Ga2GeSe (I-42d, tetragonal)
functional: DFT-r2SCAN
max. thickness-shear k²: 3.2 %
maximum e31,f: 0.45 C m⁻²
highest figure of merit for piezoelectric energy harvesting: 1.5 GPa

MgAl2SiN4 (I-42m)
functional: DFT-r2SCAN
max. thickness-shear k²: 3.4 %
maximum e31,f: 0.83 C m⁻²
highest figure of merit for piezoelectric energy harvesting: 8.9 GPa

ZnMo2O7 (P2_1, monoclinic)
functional: DFT-r2SCAN
max. thickness-shear k²: 2.0 %
maximum e31,f: 0.35 C m⁻²
highest figure of merit for piezoelectric energy harvesting: 1.9 GPa

Co3MnTe4 (P-43m)
functional: r²SCAN+U and PBEsol+U
max. thickness-shear k²: 3.2 %
maximum e31,f: 0.27 C m⁻²
highest figure of merit for piezoelectric energy harvesting: 0.65 GPa

Ca3P4 (Fdd2, orthorhombic)
functional: DFT-r2SCAN
max. thickness-shear k²: 0.3 %
maximum e31,f: 0.21 C m⁻²
highest figure of merit for piezoelectric energy harvesting: 0.35 GPa

minyulite (KAl2(PO4)2F·4H2O)
functional: r²SCAN+rVV10 and r²SCAN
max. thickness-shear k²: 18.7 %
maximum e31,f: 0.48 C m⁻²
highest figure of merit for piezoelectric energy harvesting: 3.8 GPa

Mg2CdZnS4 (I-42m, tetragonal)
functional: DFT-r2SCAN
max. thickness-shear k²: 3.3 %
maximum e31,f: 0.28 C m⁻²
highest figure of merit for piezoelectric energy harvesting: 1.2 GPa

Sr7CaPd2O12 (R32, rhombohedral)
functional: DFT-r2SCAN
max. thickness-shear k²: 0.0 %
maximum e31,f: 0.03 C m⁻²
highest figure of merit for piezoelectric energy harvesting: 0.01 GPa